Calculated properties

According to r2SCAN+SOC, Hf3Co3Ga in Cmcm has a density of states within about 0.4 eV of the Fermi energy of 0.742 states/eV per atom.
According to TM, a neutral P-on-Al antisite (site 2 of 7) in Al7P5As2 in Cm (42-atom cell, from the pure elements) (remark: doubtful: it includes the strain energy of another functional's geometry) has a ΔEf of 2.83 eV.
At the PBEsol level, In6P3As2Sb in Pm shows a calculated occupied-unoccupied gap of 0.000 eV.
According to PBEsol, LaNiFeAl2 in P4/nmm has a cell volume per atom of 17.2 Å³ per atom.